amorphous phase of InGaZnO4 (3 K/ps quench), O atom (neighbours Ga at 1.87 Å (which has 5 O), Ga at 1.89 Å (4 O), Zn at 2.00 Å (4 O), In at 2.24 Å (6 O)), defect-free, melt-quenched sample 8, broadened by 1 eV, energy scale aligned to the experimental peak of ZnO / LAK with a full core hole on r2SCAN geometries (remark: not checked against measurements; a learned potential made the glass) / O K-edge absorption cross section at the 1st of 2 peaks 1.40 Mb / σ_peak (O K-edge, 2nd of 2 peaks) 0.48 Mb